DFT results

tetragonal Fe6 Ni1 Pd1 [P4/mmm], -1.5% equibiaxial strain in (001); optB88-vdW; magnetic moment 2.07 μB per atom
trigonal As4 Ge3 [P31c]; SevenNet-l3i5 (machine-learned potential) (remark: without LO-TO splitting); highest zone-center phonon 233 cm⁻¹
trigonal Co7 Mg1 O8 [P3m1]; rigid-ion Morse (force field) (remark: not the ground state); volume 12.0 Å³ per atom
TaNb2CN2 [P-6m2], +1.5% biaxial strain in the (0001) plane; PET-MAD-S 1.6 (machine-learned potential); volume 11.4 Å³ per atom
monoclinic Cd2 Mg2 Se1 Te3 [C2], -1.5% equibiaxial strain in (001); DFT (PBEsol); volume 31.6 Å³ per atom
hexagonal indium (In) [P6/mmm]; PET-MAD-S 1.6 (machine-learned potential); shear modulus (Hill average) 6.34 GPa; Young's modulus (Hill average) 18.03 GPa; Poisson's ratio (Hill average) 0.421; vs expt.: In (I4/mmm): Young's modulus 11 GPa (293 K); In (face-centred tetragonal, I4/mmm): shear modulus 3.73 GPa; In (tetragonal): Poisson's ratio 0.45 (polycrystal, derived from measured elastic moduli)
zinc-blende SiGe; DFT (PBEsol); energy relative to the Pmna structure 2.610 meV/atom
cubic lanthanum titanium trioxide; r2SCAN+rVV10; density of states within about 0.2 eV of the Fermi level 0.401 states/eV per atom
rhombohedral K1 Li1 O6 Ta2 [R3]; DFT (PBEsol) (remark: doubtful: the result may have an error that comes from the set-up or the analysis); electron effective mass 0.88 electron masses
S1 Te3 W2, 2D slab; DFT (LDA) (remark: doubtful); ionization energy 5.45 eV
As2Te3, sheet; PBE+D3(BJ); electron affinity 4.20 eV
La3Co5GeO14 [P1]; PBE+U; volume 13.3 Å³ per atom
rhombohedral Ag4 As1 Br1 [R3̄m]; DFT (PBEsol); density of states within about 0.2 eV of the Fermi level 0.171 states/eV per atom
orthorhombic tridymite (silica) [C222₁], -0.75% axial strain in the [100] direction; PBE+D3(BJ); calculated band gap 5.66 eV; vs expt.: unstrained SiO2 (phase not stated): band gap 9.0 eV (300 K)
TiIr2Al [P4/mmm]; DFT (PBE); formation energy -0.91 eV per atom
tetragonal Al1 N2 Sc1 [P4/mmm], +1.5% equibiaxial strain in (100); DFT (r2SCAN); volume 10.3 Å³ per atom